DFT results

ZnGaInO4 (space group #10), missing Ga atom, Ga and Zn ordered in rows, charge -3, atom: O with 1 Ga at 1.80 Å and 2 Zn at 1.89 to 1.99 Å, 2.2 Å from the defect by PBEsol ΔSCF on r2SCAN geometries (remark: such values missed their lab check) => O 1s core-level shift relative to the same site in the perfect crystal -1.98 eV, O 1s core-level binding energy shift relative to the average over O sites in the perfect crystal -1.72 eV